Computed values

According to RPA@r2SCAN, wurtzite AlAs has an E_form of -0.7 eV/atom. In experiments on AlAs (F-43m), the formation enthalpy is -27 kcal/mol. At the AM05 level, tetragonal Ag2SiTe4Zn (space group I-4, #82) (remark: doubtful: it includes the strain energy of another functional's geometry) shows an E_form of -0.1 eV/atom. According to mBJ, tetragonal BaMoO4 (space group I41/amd, #141) has a calculated lowest direct band-gap energy E_dir of 4.811 eV. Experimentally, BaMoO4 (scheelite, I41/a) has an optical gap of 4.3 eV (powder, solid-state synthesis at 900 C, crystallite size 154 nm, UV-Vis absorption). According to AM05, orthorhombic CsNO2 (space group Imm2, #44) has a calculated lowest direct band-gap energy E_dir of 2.452 eV. According to rVV10, trigonal SSeSn (space group P-3m1, #164) has an E_form of -0.4 eV/atom. According to PET-MAD-S 1.6 (machine-learned potential), AlCTa2 MAX phase has a lowest zone-centre optic mode frequency (negative when imaginary) of 56.77 cm⁻¹. At the optPBE-vdW level, orthorhombic Hf3Ru (space group Immm, #71) shows a volume of 20 Å^3/atom. At the r2SCAN meta-GGA level, B4P2AsSb (space group P-4m2) (-4.5% uniaxial strain along [001], other dimensions held) shows a calculated lowest direct band-gap energy E_dir of 0.694 eV. According to QSGW+BSE, KF2H (space group P63/mmc) has a binding energy of the first direct exciton of 2.586 eV, an E_opt (first bright exciton) of 10.59 eV and a refractive index at 589 nm including excitonic effects of 1.274. Experiment gives KF2H (I4/mcm) a refractive index of 1.354 (single crystal, at 589 nm, in the basal plane). At the HISS level, CN (space group Pnnm) (-1.5% biaxial strain in the (010) plane) shows a lowest zone-centre optic mode frequency (negative when imaginary) of 337.9 cm⁻¹. At the r2SCAN meta-GGA level, monoclinic AlGaI8Li2 (space group C2, #5) (-0.75% uniaxial strain along [001]) shows a lowest zone-centre optic mode frequency (negative when imaginary) of 23.81 cm⁻¹, a ⟨ε∞⟩ of 3.350 and a directionally averaged long-wavelength refractive index of 1.830. According to HSE06@PBE, GaAlN2 (space group P3m1) (at 3 GPa) has a calculated Eg of 4.3 eV. At the rigid-ion Morse (force field) level, tetragonal MgO2Zn (space group P4/mmm, #123) (at 15 GPa) shows a volume of 9 Å^3/atom. At the HSE12s level, HfZrGe2As2 (space group P4mm) (remark: doubtful) shows a DOS within ~0.2 eV of EF of 0.289 states/eV per atom. At the r2SCAN meta-GGA level, orthorhombic B4Co4MnNi3 (space group Amm2, #38) shows a net magnetic moment μ of 0.7 μB/atom. At the r2SCAN meta-GGA level, monoclinic CoGe4Ir3 (space group Pm, #6) shows a volumetric mass density of 12.80 g/cm^3, an average nearest-neighbor distance of 2.433 Å, a lattice parameter a of 5.495 Å, a b-axis length of 3.506 Å, a c-axis length of 6.234 Å and a lattice parameter β (conventional cell) of 90.06 °. At the r2SCAN meta-GGA level, tetragonal CoNiRh2 (space group I-4m2, #119) shows a DOS within ~0.2 eV of EF of 0.895 states/eV per atom, an average vF of 2.834 10⁵ m/s, an electron spin polarization in an energy window around EF of -49.06 % and a largest local magnetic moment (spin contribution) of 2.263 μ_B. At the r2SCAN+rVV10 level, tetragonal AgAuInSn (space group I-4m2, #119) (remark: doubtful) shows an average vF of 10.15 10⁵ m/s. At the DFT (PBEsol) level, hexagonal AgF2K (space group P63/mmc, #194) (+3% biaxial strain in the (11-20) plane, other dimensions held) shows a lowest zone-centre optic mode frequency (negative when imaginary) of -42.33 cm⁻¹, a ⟨ε∞⟩ of 2.733 and a directionally averaged long-wavelength refractive index of 1.653. At the DFT (PBEsol) level, BaMgAl3 (space group I-4m2) (-1% uniaxial strain along [100]) shows a DOS within ~0.2 eV of EF of 0.350 states/eV per atom, a strain energy per atom of 0.521 meV atom⁻¹ and a uniaxial tensile stress (negative in compression) of -0.718 GPa. According to DFT-LDA, trigonal BaGe2 (space group P-3m1, #164) (remark: without LO-TO splitting) has a highest phonon wavenumber at q = 0 (without LO–TO splitting) of 216 cm⁻¹. According to HSE06 hybrid DFT, orthorhombic Nb5Ru (space group Cmmm, #65) has a lowest zone-centre optic mode frequency (negative when imaginary) of 121.3 cm⁻¹. At the DD-r2SCANH level, orthorhombic MoO8V2 (space group Cmm2, #35) (+2% uniaxial strain along [100], other dimensions held) shows a calculated Eg of 2.6 eV. According to r2SCAN meta-GGA, rhombohedral B2Re (space group R-3m, #166) (+0.8% biaxial strain in the (10-10) plane) has a DOS within ~0.2 eV of EF of 0.274 states/eV per atom, a strain energy per atom of 2.578 meV atom⁻¹ and an average in-plane stress (tensile positive) of 5.637 GPa. According to DFT (PBEsol), monoclinic AgLi3O6Si2 (space group P21, #4) has an E_form of -2.2 eV/atom. At the DFT (PBEsol) level, orthorhombic AsIn5NP3 (space group Imm2, #44) (-2% uniaxial strain along [100]) shows a lowest zone-centre optic mode frequency (negative when imaginary) of 42.37 cm⁻¹. According to DD-PBE0, trigonal Cs6OS2 (space group P-3m1, #164) has a calculated lowest direct band-gap energy E_dir of 3.905 eV. According to DFT-LDA, RbScGeBr6 (space group P312) (remark: doubtful) has a CBM effective mass of 8.60 m₀. At the vdW-DF3-opt1 level, rhombohedral Cl6Cs3In (space group R-3, #148) shows a volume of 35 Å^3/atom. At the r2SCAN meta-GGA level, V3SnO8 (space group Immm) shows a net magnetic moment μ of 0.2 μB/atom. According to SevenNet-0 (machine-learned potential), tetragonal CdMg2Se4Zn (space group P-42m, #111) has a modulus of rigidity (Hill average) of 16.82 GPa, a Hill Young's modulus EH of 45.14 GPa, an elastic modulus C11 of 60.36 GPa, an elastic modulus C12 of 40.79 GPa, an elastic modulus C13 of 41.20 GPa and an elastic modulus C33 of 60.82 GPa. According to r2SCAN meta-GGA, ZnGa2SeSTe2 (space group P1) has a maximum first-shell bond length around sulfur of 2.363 Å.